Formula	Symmetry	Functional	Shear modulus (Hill average) [GPa]	Young's modulus (Hill average) [GPa]	Elastic constant C11 [GPa]	Elastic constant C12 [GPa]	Elastic constant C13 [GPa]
LiCuAl2Se4	I-42m	PBEsol	23.11	60.98	76.10	50.30	44.25